Simulation summary

InGaZnO4 (amorphous, quench rate = 270 K/ps), Zn atom (bonded to 5 O; 2.80 Å from the defect) at interstitial H (charge +1; as a hydroxyl; nearest metals Ga at 2.5 Å, Ga at 2.6 Å, Ga at 2.7 Å, In at 2.8 Å and Zn at 2.8 Å) by r2SCAN (remark: not checked against measurements; a learned potential made the glass; without the cell's charged background, about 0.2 eV higher per unit of positive charge; with the core hole its sign may differ) => initial-state zinc 1s core-electron binding energy minus its mean value in the film without defects -0.41 eV, initial-state Zn 1s core-level binding energy shift relative to the same atom in the defect-free structure -0.03 eV